Relaxed structures from a DFT study of the reaction SbH* → Sb* + H* (decomposition of an adsorbed fragment; the group's H moves to a surface Si atom that is two bonds from its site) bridging the two atoms of one dimer (Si and Si) on otherwise clean Si0.5Ge0.5(001)-2×1, strained to the lattice of Si (−2.0%)

They can include metastable forms and reference structures, such as a clean host or a free molecule. Learned potentials proposed many of the starting structures, and made any amorphous part.

A slab (Ge55H33SbSi57), relaxed in r2SCAN+rVV10 with the first 64 atoms held:
146
Lattice="15.3748 0 0 0 15.3748 0 0 0 25" pbc="T T F"
H 1.922 0.803 6.033
H 5.766 0.766 6
H 9.609 0.803 6.033
H 13.453 0.766 6
H 1.922 3.04 6.033
H 9.609 3.04 6.033
H 5.766 3.078 6
H 13.453 3.078 6
H 1.922 4.647 6.033
H 5.766 4.647 6.033
H 9.609 4.61 6
H 13.453 4.61 6
H 1.922 6.884 6.033
H 5.766 6.884 6.033
H 9.609 6.921 6
H 13.453 6.921 6
H 1.922 8.453 6
H 5.766 8.453 6
H 9.609 8.453 6
H 13.453 8.491 6.033
H 13.453 10.728 6.033
H 1.922 10.765 6
H 5.766 10.765 6
H 9.609 10.765 6
H 1.922 12.335 6.033
H 5.766 12.335 6.033
H 9.609 12.297 6
H 13.453 12.335 6.033
H 1.922 14.571 6.033
H 5.766 14.571 6.033
H 9.609 14.609 6
H 13.453 14.571 6.033
Si 1.922 1.922 7.018
Ge 5.766 1.922 7.018
Si 9.609 1.922 7.018
Ge 13.453 1.922 7.018
Si 1.922 5.766 7.018
Si 5.766 5.766 7.018
Ge 9.609 5.766 7.018
Ge 13.453 5.766 7.018
Ge 1.922 9.609 7.018
Ge 5.766 9.609 7.018
Ge 9.609 9.609 7.018
Si 13.453 9.609 7.018
Si 1.922 13.453 7.018
Si 5.766 13.453 7.018
Ge 9.609 13.453 7.018
Si 13.453 13.453 7.018
Si 0 1.922 8.424
Ge 3.844 1.922 8.424
Si 7.687 1.922 8.424
Ge 11.531 1.922 8.424
Ge 0 5.766 8.424
Si 3.844 5.766 8.424
Ge 7.687 5.766 8.424
Ge 11.531 5.766 8.424
Ge 0 9.609 8.424
Si 3.844 9.609 8.424
Si 7.687 9.609 8.424
Si 11.531 9.609 8.424
Ge 0 13.453 8.424
Ge 3.844 13.453 8.424
Si 7.687 13.453 8.424
Si 11.531 13.453 8.424
Si 7.691 0.002 9.777
Si 15.345 0.028 9.806
Ge 7.624 3.817 9.837
Si 11.565 3.838 9.821
Ge 15.293 3.813 9.837
Si 3.85 3.87 9.786
Si 0.017 7.688 9.822
Ge 3.891 7.69 9.821
Ge 3.843 11.503 9.838
Si 7.668 11.531 9.786
Si 11.526 11.532 9.771
Si 15.339 11.534 9.819
Ge 3.872 0 9.867
Ge 7.71 7.712 9.855
Ge 11.57 7.716 9.855
Ge 11.578 15.343 9.863
Si 1.886 0.032 11.122
Ge 1.924 3.816 11.143
Ge 9.621 3.788 11.149
Si 1.932 7.721 11.128
Si 1.869 11.514 11.132
Si 9.6 11.525 11.092
Si 9.582 15.354 11.137
Si 9.646 7.711 11.213
Si 13.509 0 11.304
Si 13.398 3.812 11.296
Ge 5.685 3.855 11.322
Ge 13.526 7.708 11.319
Ge 5.784 11.523 11.309
Ge 13.419 11.549 11.263
Ge 5.834 15.373 11.311
Ge 5.799 7.707 11.363
Si 9.571 13.433 12.447
Si 1.922 1.888 12.507
Si 9.584 1.857 12.513
Ge 9.597 5.743 12.547
Ge 1.924 5.799 12.52
Si 1.906 9.618 12.472
Si 9.572 9.652 12.491
Ge 1.895 13.47 12.482
Si 13.431 1.914 12.688
Si 13.512 9.644 12.729
Si 13.48 13.471 12.715
Ge 5.708 1.921 12.803
Ge 13.523 5.723 12.763
Ge 5.786 5.766 12.839
Ge 5.771 13.45 12.813
Ge 5.78 9.636 12.86
Ge 11.445 1.837 14.035
Ge 0.043 2.039 14.023
Si 3.678 9.517 14.043
Ge 11.482 9.621 13.998
Si 0.108 9.706 14.012
Si 0.045 13.276 14.046
Ge 11.443 13.64 13.988
Si 3.673 1.787 14.068
Ge 7.765 2.005 14.129
Si 0.121 5.63 14.127
Ge 11.516 5.783 14.147
Si 7.852 9.745 14.092
Si 7.827 13.322 14.054
Si 3.721 13.62 14.083
Ge 7.812 5.663 14.197
Ge 3.758 5.948 14.183
Si 0.96 7.687 14.804
Ge 2.808 11.573 14.846
Si 8.701 15.333 14.819
Ge 2.815 3.847 14.913
Si 10.508 3.817 14.894
Ge 10.49 11.621 14.894
Ge 0.908 15.316 14.899
Si 8.388 7.747 15.19
Si 10.744 7.737 15.214
Si 0.509 11.491 15.535
Si 0.516 3.827 15.61
Si 3.155 7.804 15.604
Si 8.207 11.552 15.6
Ge 3.284 0.012 15.717
Ge 10.976 0.018 15.701
Ge 8.261 3.803 15.822
Sb 9.577 7.739 17.531
H 9.571 9.461 17.491

A slab (Ge55H33SbSi57), relaxed in r2SCAN+rVV10 with the first 64 atoms held:
146
Lattice="15.3748 0 0 0 15.3748 0 0 0 25" pbc="T T F"
H 1.922 0.803 6.033
H 5.766 0.766 6
H 9.609 0.803 6.033
H 13.453 0.766 6
H 1.922 3.04 6.033
H 9.609 3.04 6.033
H 5.766 3.078 6
H 13.453 3.078 6
H 1.922 4.647 6.033
H 5.766 4.647 6.033
H 9.609 4.61 6
H 13.453 4.61 6
H 1.922 6.884 6.033
H 5.766 6.884 6.033
H 9.609 6.921 6
H 13.453 6.921 6
H 1.922 8.453 6
H 5.766 8.453 6
H 9.609 8.453 6
H 13.453 8.491 6.033
H 13.453 10.728 6.033
H 1.922 10.765 6
H 5.766 10.765 6
H 9.609 10.765 6
H 1.922 12.335 6.033
H 5.766 12.335 6.033
H 9.609 12.297 6
H 13.453 12.335 6.033
H 1.922 14.571 6.033
H 5.766 14.571 6.033
H 9.609 14.609 6
H 13.453 14.571 6.033
Si 1.922 1.922 7.018
Ge 5.766 1.922 7.018
Si 9.609 1.922 7.018
Ge 13.453 1.922 7.018
Si 1.922 5.766 7.018
Si 5.766 5.766 7.018
Ge 9.609 5.766 7.018
Ge 13.453 5.766 7.018
Ge 1.922 9.609 7.018
Ge 5.766 9.609 7.018
Ge 9.609 9.609 7.018
Si 13.453 9.609 7.018
Si 1.922 13.453 7.018
Si 5.766 13.453 7.018
Ge 9.609 13.453 7.018
Si 13.453 13.453 7.018
Si 0 1.922 8.424
Ge 3.844 1.922 8.424
Si 7.687 1.922 8.424
Ge 11.531 1.922 8.424
Ge 0 5.766 8.424
Si 3.844 5.766 8.424
Ge 7.687 5.766 8.424
Ge 11.531 5.766 8.424
Ge 0 9.609 8.424
Si 3.844 9.609 8.424
Si 7.687 9.609 8.424
Si 11.531 9.609 8.424
Ge 0 13.453 8.424
Ge 3.844 13.453 8.424
Si 7.687 13.453 8.424
Si 11.531 13.453 8.424
Si 7.668 0 9.79
Si 15.321 0.029 9.813
Ge 7.672 3.813 9.828
Si 11.606 3.843 9.826
Ge 15.333 3.814 9.842
Si 3.892 3.867 9.786
Ge 3.828 7.688 9.821
Si 15.339 7.687 9.828
Ge 3.878 11.504 9.833
Si 7.699 11.528 9.766
Si 11.561 11.532 9.776
Si 15.368 11.533 9.814
Ge 3.834 -0.001 9.873
Ge 7.67 7.715 9.853
Ge 11.532 7.719 9.852
Ge 11.548 15.343 9.86
Si 1.85 0.029 11.147
Ge 1.979 3.815 11.144
Si 1.867 7.716 11.143
Si 1.908 11.512 11.119
Si 9.621 11.523 11.074
Ge 9.664 3.797 11.15
Si 9.596 7.724 11.205
Si 9.56 15.347 11.154
Si 13.468 0.008 11.299
Ge 5.748 3.838 11.31
Si 13.447 3.83 11.306
Ge 5.738 7.701 11.341
Ge 13.468 7.715 11.332
Ge 5.838 11.528 11.288
Ge 13.471 11.546 11.271
Ge 5.79 15.367 11.318
Si 9.595 13.407 12.448
Si 1.925 1.896 12.524
Si 9.606 1.867 12.514
Ge 1.917 5.788 12.537
Ge 9.66 5.762 12.533
Si 1.905 9.629 12.468
Si 9.64 9.664 12.486
Ge 1.909 13.448 12.493
Si 13.445 1.923 12.685
Si 13.501 13.483 12.701
Ge 5.722 1.919 12.813
Ge 13.485 5.736 12.786
Ge 5.744 5.76 12.808
Ge 5.749 9.632 12.817
Si 13.484 9.651 12.752
Ge 5.795 13.434 12.812
Ge 0.044 1.868 14.04
Si 0.101 9.547 14.003
Si 3.672 9.707 14.038
Si 7.827 9.655 14.032
Ge 11.465 9.743 14.045
Ge 11.473 13.323 13.973
Ge 7.796 1.771 14.109
Si 3.689 1.998 14.083
Ge 11.477 2.062 14.059
Ge 7.783 5.81 14.144
Si 0.093 5.912 14.122
Si 3.747 13.276 14.079
Si 7.849 13.547 14.062
Si 0.05 13.57 14.069
Ge 3.756 5.635 14.222
Ge 11.466 5.67 14.158
Si 2.797 7.699 14.817
Si 0.95 11.565 14.78
Si 0.954 3.893 14.851
Si 8.789 11.593 14.85
Ge 2.856 15.31 14.882
Ge 10.552 15.362 14.857
Ge 8.79 3.795 15.005
Si 10.896 7.73 15.177
Si 8.538 7.781 15.209
Si 0.571 7.767 15.522
Si 8.269 15.298 15.608
Si 11.093 3.827 15.68
Ge 3.221 11.49 15.666
Ge 11.064 11.563 15.717
Ge 0.476 15.372 15.689
Ge 3.212 3.741 15.755
Sb 9.731 7.746 17.52
H 9.768 9.468 17.497

A slab (Ge55H33SbSi57), relaxed in r2SCAN+rVV10 with the first 64 atoms held:
146
Lattice="15.3748 0 0 0 15.3748 0 0 0 25" pbc="T T F"
H 1.922 0.803 6.033
H 5.766 0.766 6
H 9.609 0.803 6.033
H 13.453 0.766 6
H 1.922 3.04 6.033
H 9.609 3.04 6.033
H 5.766 3.078 6
H 13.453 3.078 6
H 1.922 4.647 6.033
H 5.766 4.647 6.033
H 9.609 4.61 6
H 13.453 4.61 6
H 1.922 6.884 6.033
H 5.766 6.884 6.033
H 9.609 6.921 6
H 13.453 6.921 6
H 1.922 8.453 6
H 5.766 8.453 6
H 9.609 8.453 6
H 13.453 8.491 6.033
H 13.453 10.728 6.033
H 1.922 10.765 6
H 5.766 10.765 6
H 9.609 10.765 6
H 1.922 12.335 6.033
H 5.766 12.335 6.033
H 9.609 12.297 6
H 13.453 12.335 6.033
H 1.922 14.571 6.033
H 5.766 14.571 6.033
H 9.609 14.609 6
H 13.453 14.571 6.033
Si 1.922 1.922 7.018
Ge 5.766 1.922 7.018
Si 9.609 1.922 7.018
Ge 13.453 1.922 7.018
Si 1.922 5.766 7.018
Si 5.766 5.766 7.018
Ge 9.609 5.766 7.018
Ge 13.453 5.766 7.018
Ge 1.922 9.609 7.018
Ge 5.766 9.609 7.018
Ge 9.609 9.609 7.018
Si 13.453 9.609 7.018
Si 1.922 13.453 7.018
Si 5.766 13.453 7.018
Ge 9.609 13.453 7.018
Si 13.453 13.453 7.018
Si 0 1.922 8.424
Ge 3.844 1.922 8.424
Si 7.687 1.922 8.424
Ge 11.531 1.922 8.424
Ge 0 5.766 8.424
Si 3.844 5.766 8.424
Ge 7.687 5.766 8.424
Ge 11.531 5.766 8.424
Ge 0 9.609 8.424
Si 3.844 9.609 8.424
Si 7.687 9.609 8.424
Si 11.531 9.609 8.424
Ge 0 13.453 8.424
Ge 3.844 13.453 8.424
Si 7.687 13.453 8.424
Si 11.531 13.453 8.424
Si 7.686 0.001 9.783
Si 15.335 0.029 9.812
Ge 7.649 3.814 9.838
Si 11.587 3.841 9.822
Ge 15.305 3.812 9.835
Si 3.862 3.869 9.793
Ge 3.863 7.691 9.81
Ge 7.697 7.717 9.846
Si 15.366 7.688 9.83
Ge 3.85 11.504 9.842
Si 7.677 11.529 9.777
Si 11.542 11.531 9.77
Si 15.351 11.531 9.813
Ge 3.862 0.001 9.863
Ge 11.559 7.718 9.862
Ge 11.565 15.341 9.869
Si 1.88 0.036 11.122
Ge 1.933 3.819 11.147
Si 1.913 7.724 11.125
Si 1.875 11.513 11.136
Si 9.607 11.521 11.076
Ge 9.649 3.796 11.151
Si 9.617 7.723 11.207
Si 9.571 15.346 11.156
Ge 5.819 0 11.308
Ge 5.713 3.843 11.323
Si 13.421 3.82 11.3
Ge 5.774 7.706 11.329
Ge 13.506 7.707 11.348
Ge 5.805 11.534 11.306
Ge 13.444 11.536 11.258
Si 13.494 15.372 11.312
Si 9.587 13.405 12.45
Si 1.929 1.889 12.511
Si 9.602 1.866 12.516
Ge 1.919 5.806 12.517
Ge 9.667 5.76 12.535
Si 1.906 9.617 12.476
Si 9.644 9.663 12.486
Ge 1.904 13.474 12.479
Si 13.44 1.915 12.69
Si 13.493 13.461 12.703
Ge 5.715 1.918 12.817
Ge 13.497 5.716 12.792
Ge 5.756 5.777 12.809
Ge 5.751 9.626 12.825
Si 13.487 9.651 12.755
Ge 5.782 13.453 12.818
Ge 0.049 2.047 14.029
Si 0.103 9.711 14.011
Si 7.833 9.651 14.032
Ge 11.468 9.744 14.047
Si 0.053 13.281 14.04
Ge 11.466 13.312 13.975
Si 3.68 1.771 14.075
Ge 7.792 1.77 14.111
Ge 11.473 2.061 14.064
Si 0.117 5.639 14.122
Ge 7.791 5.815 14.146
Si 3.676 9.502 14.053
Si 3.728 13.617 14.079
Si 7.84 13.552 14.063
Ge 11.474 5.661 14.16
Ge 3.748 5.945 14.179
Si 0.955 7.694 14.808
Ge 2.821 11.567 14.843
Ge 2.824 3.834 14.911
Si 8.776 11.596 14.853
Ge 0.909 15.322 14.9
Ge 10.554 15.357 14.857
Ge 8.781 3.794 15.01
Si 10.916 7.727 15.177
Si 8.558 7.782 15.21
Si 0.523 11.496 15.527
Si 0.529 3.84 15.606
Si 3.156 7.794 15.615
Si 8.272 15.299 15.61
Ge 3.288 -0.001 15.723
Si 11.085 3.824 15.685
Ge 11.052 11.56 15.723
Sb 9.747 7.746 17.522
H 9.789 9.468 17.494

A slab (Ge55H33SbSi57), relaxed in r2SCAN+rVV10 with the first 64 atoms held:
146
Lattice="15.3748 0 0 0 15.3748 0 0 0 25" pbc="T T F"
H 1.922 0.803 6.033
H 5.766 0.766 6
H 9.609 0.803 6.033
H 13.453 0.766 6
H 1.922 3.04 6.033
H 9.609 3.04 6.033
H 5.766 3.078 6
H 13.453 3.078 6
H 1.922 4.647 6.033
H 5.766 4.647 6.033
H 9.609 4.61 6
H 13.453 4.61 6
H 1.922 6.884 6.033
H 5.766 6.884 6.033
H 9.609 6.921 6
H 13.453 6.921 6
H 1.922 8.453 6
H 5.766 8.453 6
H 9.609 8.453 6
H 13.453 8.491 6.033
H 13.453 10.728 6.033
H 1.922 10.765 6
H 5.766 10.765 6
H 9.609 10.765 6
H 1.922 12.335 6.033
H 5.766 12.335 6.033
H 9.609 12.297 6
H 13.453 12.335 6.033
H 1.922 14.571 6.033
H 5.766 14.571 6.033
H 9.609 14.609 6
H 13.453 14.571 6.033
Si 1.922 1.922 7.018
Ge 5.766 1.922 7.018
Si 9.609 1.922 7.018
Ge 13.453 1.922 7.018
Si 1.922 5.766 7.018
Si 5.766 5.766 7.018
Ge 9.609 5.766 7.018
Ge 13.453 5.766 7.018
Ge 1.922 9.609 7.018
Ge 5.766 9.609 7.018
Ge 9.609 9.609 7.018
Si 13.453 9.609 7.018
Si 1.922 13.453 7.018
Si 5.766 13.453 7.018
Ge 9.609 13.453 7.018
Si 13.453 13.453 7.018
Si 0 1.922 8.424
Ge 3.844 1.922 8.424
Si 7.687 1.922 8.424
Ge 11.531 1.922 8.424
Ge 0 5.766 8.424
Si 3.844 5.766 8.424
Ge 7.687 5.766 8.424
Ge 11.531 5.766 8.424
Ge 0 9.609 8.424
Si 3.844 9.609 8.424
Si 7.687 9.609 8.424
Si 11.531 9.609 8.424
Ge 0 13.453 8.424
Ge 3.844 13.453 8.424
Si 7.687 13.453 8.424
Si 11.531 13.453 8.424
Si 7.674 0.001 9.782
Si 15.322 0.027 9.81
Ge 7.654 3.815 9.83
Si 11.588 3.84 9.826
Ge 15.327 3.815 9.844
Si 3.887 3.868 9.785
Ge 3.848 7.687 9.827
Ge 11.542 7.721 9.85
Si 15.354 7.689 9.823
Ge 3.864 11.503 9.828
Si 7.696 11.529 9.767
Si 11.554 11.533 9.779
Si 15.353 11.535 9.82
Ge 3.833 -0.001 9.874
Ge 7.686 7.711 9.863
Ge 11.557 15.343 9.857
Si 1.848 0.027 11.149
Ge 1.975 3.815 11.144
Si 1.88 7.716 11.139
Si 1.897 11.511 11.118
Si 9.616 11.524 11.083
Si 9.564 15.352 11.14
Ge 9.642 3.787 11.154
Si 9.621 7.715 11.218
Ge 5.799 0.002 11.306
Si 13.478 0.003 11.299
Ge 5.731 3.848 11.317
Si 13.43 3.822 11.299
Ge 13.483 7.732 11.317
Ge 5.825 11.513 11.271
Ge 13.455 11.56 11.287
Ge 5.758 7.685 11.362
Si 9.645 13.425 12.439
Si 1.924 1.897 12.523
Si 9.597 1.855 12.521
Ge 9.602 5.745 12.548
Ge 1.926 5.791 12.536
Si 1.906 9.627 12.464
Si 9.641 9.662 12.498
Ge 1.899 13.444 12.496
Si 13.439 1.922 12.678
Ge 13.516 5.744 12.749
Si 13.465 13.494 12.73
Ge 5.725 1.915 12.808
Ge 5.782 5.751 12.847
Ge 5.753 9.634 12.819
Si 13.484 9.654 12.754
Ge 5.757 13.43 12.771
Ge 11.466 1.827 14.039
Ge 0.038 1.871 14.034
Si 0.104 9.554 13.999
Si 7.825 9.639 14.049
Si 3.671 9.701 14.033
Si 7.816 13.437 14.004
Ge 11.432 13.488 14.025
Si 3.691 1.996 14.078
Ge 7.781 2.011 14.142
Ge 11.521 5.794 14.141
Si 0.1 5.923 14.12
Ge 11.467 9.76 14.056
Si 3.737 13.271 14.081
Si 0.034 13.579 14.071
Ge 3.767 5.631 14.222
Ge 7.82 5.66 14.2
Si 0.949 3.896 14.843
Si 2.8 7.691 14.817
Si 0.945 11.576 14.778
Si 8.796 15.37 14.828
Si 10.536 3.816 14.89
Si 8.862 11.556 14.851
Ge 2.857 15.311 14.882
Si 8.453 7.724 15.208
Si 10.814 7.776 15.193
Si 0.573 7.776 15.523
Ge 0.476 0.004 15.687
Ge 3.205 3.74 15.75
Ge 3.218 11.482 15.664
Ge 11.119 11.622 15.69
Ge 11.057 15.338 15.677
Ge 8.289 3.808 15.823
Sb 9.662 7.734 17.528
H 9.687 9.456 17.503

A slab (Ge55H33SbSi57), relaxed in r2SCAN+rVV10 with the first 64 atoms held:
146
Lattice="15.3748 0 0 0 15.3748 0 0 0 25" pbc="T T F"
H 1.922 0.803 6.033
H 5.766 0.766 6
H 9.609 0.803 6.033
H 13.453 0.766 6
H 1.922 3.04 6.033
H 9.609 3.04 6.033
H 5.766 3.078 6
H 13.453 3.078 6
H 1.922 4.647 6.033
H 5.766 4.647 6.033
H 9.609 4.61 6
H 13.453 4.61 6
H 1.922 6.884 6.033
H 5.766 6.884 6.033
H 9.609 6.921 6
H 13.453 6.921 6
H 1.922 8.453 6
H 5.766 8.453 6
H 9.609 8.453 6
H 13.453 8.491 6.033
H 13.453 10.728 6.033
H 1.922 10.765 6
H 5.766 10.765 6
H 9.609 10.765 6
H 1.922 12.335 6.033
H 5.766 12.335 6.033
H 9.609 12.297 6
H 13.453 12.335 6.033
H 1.922 14.571 6.033
H 5.766 14.571 6.033
H 9.609 14.609 6
H 13.453 14.571 6.033
Si 1.922 1.922 7.018
Ge 5.766 1.922 7.018
Si 9.609 1.922 7.018
Ge 13.453 1.922 7.018
Si 1.922 5.766 7.018
Si 5.766 5.766 7.018
Ge 9.609 5.766 7.018
Ge 13.453 5.766 7.018
Ge 1.922 9.609 7.018
Ge 5.766 9.609 7.018
Ge 9.609 9.609 7.018
Si 13.453 9.609 7.018
Si 1.922 13.453 7.018
Si 5.766 13.453 7.018
Ge 9.609 13.453 7.018
Si 13.453 13.453 7.018
Si 0 1.922 8.424
Ge 3.844 1.922 8.424
Si 7.687 1.922 8.424
Ge 11.531 1.922 8.424
Ge 0 5.766 8.424
Si 3.844 5.766 8.424
Ge 7.687 5.766 8.424
Ge 11.531 5.766 8.424
Ge 0 9.609 8.424
Si 3.844 9.609 8.424
Si 7.687 9.609 8.424
Si 11.531 9.609 8.424
Ge 0 13.453 8.424
Ge 3.844 13.453 8.424
Si 7.687 13.453 8.424
Si 11.531 13.453 8.424
Si 7.675 0 9.784
Si 15.329 0.029 9.808
Ge 7.647 3.816 9.828
Si 11.583 3.84 9.826
Ge 15.322 3.816 9.846
Si 3.879 3.868 9.781
Ge 3.857 7.688 9.83
Ge 11.544 7.718 9.845
Si 15.362 7.687 9.818
Ge 3.869 11.503 9.829
Si 7.69 11.53 9.775
Si 11.545 11.534 9.778
Si 15.357 11.536 9.821
Ge 7.684 7.71 9.863
Ge 11.561 15.345 9.855
Ge 3.843 15.372 9.877
Si 1.855 0.029 11.146
Ge 1.97 3.816 11.145
Ge 9.636 3.788 11.15
Si 1.886 7.718 11.137
Si 1.901 11.513 11.121
Si 9.614 11.526 11.091
Si 9.571 15.354 11.137
Si 9.626 7.711 11.211
Si 13.483 0.012 11.291
Ge 5.72 3.847 11.308
Si 13.423 3.823 11.302
Ge 13.489 7.718 11.303
Ge 5.818 11.513 11.288
Ge 13.447 11.56 11.277
Ge 5.806 15.363 11.319
Ge 5.763 7.697 11.374
Si 9.576 13.433 12.446
Si 1.918 1.896 12.522
Si 9.585 1.857 12.514
Ge 9.591 5.743 12.546
Ge 1.92 5.793 12.535
Si 1.908 9.627 12.465
Si 9.569 9.652 12.489
Ge 1.901 13.449 12.497
Si 13.434 1.924 12.683
Si 13.509 9.645 12.727
Si 13.486 13.495 12.713
Ge 5.713 1.918 12.798
Ge 5.773 5.746 12.838
Ge 13.51 5.746 12.757
Ge 5.777 9.637 12.849
Ge 5.784 13.426 12.804
Ge 11.45 1.839 14.03
Ge 0.034 1.87 14.036
Si 0.109 9.546 14.002
Ge 11.479 9.62 13.995
Si 3.677 9.7 14.03
Ge 11.449 13.649 13.987
Si 3.685 1.994 14.076
Ge 7.766 2.008 14.127
Ge 11.507 5.793 14.145
Si 0.099 5.921 14.122
Si 7.846 9.747 14.086
Si 3.743 13.267 14.081
Si 7.834 13.315 14.051
Si 0.039 13.58 14.074
Ge 3.762 5.63 14.22
Ge 7.803 5.658 14.193
Si 0.946 3.893 14.845
Si 2.8 7.693 14.814
Si 0.941 11.573 14.779
Si 8.694 15.333 14.816
Si 10.514 3.82 14.892
Ge 10.501 11.626 14.891
Ge 2.859 15.305 14.881
Si 8.369 7.746 15.185
Si 10.724 7.742 15.211
Si 0.571 7.771 15.529
Si 8.218 11.549 15.597
Ge 0.477 0.006 15.69
Ge 10.971 0.024 15.698
Ge 3.201 3.738 15.748
Ge 3.21 11.478 15.661
Ge 8.266 3.803 15.82
Sb 9.56 7.74 17.527
H 9.546 9.461 17.494

A slab (Ge55H33SbSi57), relaxed in r2SCAN+rVV10 with the first 64 atoms held:
146
Lattice="15.3748 0 0 0 15.3748 0 0 0 25" pbc="T T F"
H 1.922 0.803 6.033
H 5.766 0.766 6
H 9.609 0.803 6.033
H 13.453 0.766 6
H 1.922 3.04 6.033
H 9.609 3.04 6.033
H 5.766 3.078 6
H 13.453 3.078 6
H 1.922 4.647 6.033
H 5.766 4.647 6.033
H 9.609 4.61 6
H 13.453 4.61 6
H 1.922 6.884 6.033
H 5.766 6.884 6.033
H 9.609 6.921 6
H 13.453 6.921 6
H 1.922 8.453 6
H 5.766 8.453 6
H 9.609 8.453 6
H 13.453 8.491 6.033
H 13.453 10.728 6.033
H 1.922 10.765 6
H 5.766 10.765 6
H 9.609 10.765 6
H 1.922 12.335 6.033
H 5.766 12.335 6.033
H 9.609 12.297 6
H 13.453 12.335 6.033
H 1.922 14.571 6.033
H 5.766 14.571 6.033
H 9.609 14.609 6
H 13.453 14.571 6.033
Si 1.922 1.922 7.018
Ge 5.766 1.922 7.018
Si 9.609 1.922 7.018
Ge 13.453 1.922 7.018
Si 1.922 5.766 7.018
Si 5.766 5.766 7.018
Ge 9.609 5.766 7.018
Ge 13.453 5.766 7.018
Ge 1.922 9.609 7.018
Ge 5.766 9.609 7.018
Ge 9.609 9.609 7.018
Si 13.453 9.609 7.018
Si 1.922 13.453 7.018
Si 5.766 13.453 7.018
Ge 9.609 13.453 7.018
Si 13.453 13.453 7.018
Si 0 1.922 8.424
Ge 3.844 1.922 8.424
Si 7.687 1.922 8.424
Ge 11.531 1.922 8.424
Ge 0 5.766 8.424
Si 3.844 5.766 8.424
Ge 7.687 5.766 8.424
Ge 11.531 5.766 8.424
Ge 0 9.609 8.424
Si 3.844 9.609 8.424
Si 7.687 9.609 8.424
Si 11.531 9.609 8.424
Ge 0 13.453 8.424
Ge 3.844 13.453 8.424
Si 7.687 13.453 8.424
Si 11.531 13.453 8.424
Si 7.68 0.001 9.787
Si 15.329 0.028 9.808
Ge 7.657 3.816 9.827
Si 11.588 3.842 9.831
Ge 15.319 3.814 9.847
Si 3.878 3.867 9.779
Ge 3.846 7.689 9.826
Ge 11.537 7.717 9.848
Si 15.358 7.687 9.817
Ge 3.872 11.503 9.831
Si 7.692 11.53 9.775
Si 11.548 11.534 9.778
Si 15.36 11.535 9.82
Ge 7.679 7.713 9.859
Ge 11.561 15.345 9.857
Ge 3.841 15.371 9.876
Si 1.855 0.026 11.148
Ge 1.969 3.813 11.143
Si 1.879 7.715 11.139
Si 1.903 11.51 11.12
Si 9.617 11.536 11.091
Si 9.574 15.367 11.147
Ge 9.64 3.8 11.158
Si 9.611 7.717 11.21
Si 13.485 0.009 11.291
Ge 5.727 3.84 11.299
Si 13.427 3.816 11.313
Ge 13.487 7.71 11.303
Ge 5.822 11.515 11.291
Ge 13.451 11.557 11.275
Ge 5.806 15.354 11.314
Ge 5.753 7.706 11.359
Si 1.923 1.895 12.522
Si 9.631 1.874 12.517
Ge 1.917 5.788 12.533
Si 1.909 9.625 12.466
Si 9.572 9.659 12.484
Ge 1.905 13.445 12.496
Si 9.58 13.44 12.453
Ge 9.63 5.76 12.55
Si 13.429 1.909 12.694
Si 13.514 9.64 12.72
Si 13.491 13.49 12.711
Ge 5.705 1.911 12.786
Ge 13.505 5.746 12.764
Ge 5.745 5.751 12.809
Ge 5.777 9.634 12.847
Ge 5.793 13.426 12.812
Ge 11.449 1.839 14.045
Ge 0.038 1.866 14.033
Si 0.109 9.545 14.002
Ge 11.486 9.596 13.988
Si 3.679 9.703 14.031
Ge 11.456 13.62 13.99
Ge 7.772 1.925 14.083
Si 3.688 1.993 14.079
Ge 11.485 5.739 14.12
Ge 7.779 5.75 14.139
Si 0.097 5.917 14.12
Si 7.849 9.754 14.078
Si 3.745 13.267 14.081
Si 7.843 13.305 14.068
Si 0.043 13.577 14.074
Ge 3.756 5.633 14.217
Si 0.95 3.891 14.842
Si 2.8 7.697 14.813
Si 0.943 11.57 14.78
Si 8.753 15.294 14.835
Ge 10.505 11.595 14.887
Ge 2.861 15.304 14.882
Si 10.768 7.711 15.217
Si 8.413 7.78 15.192
Si 10.935 3.78 15.319
Ge 8.492 3.818 15.45
Si 0.573 7.767 15.527
Si 8.22 11.534 15.608
Ge 0.48 0.005 15.689
Ge 11.022 0.004 15.697
Ge 3.207 3.74 15.748
Ge 3.212 11.48 15.662
H 11.518 3.735 16.691
Sb 9.585 7.781 17.49
